compound; symmetry; method; ionization potential (IP) [eV]
Rh2CaO4(100) surface; Pnma, no. 62; r2SCAN+rVV10; 2.39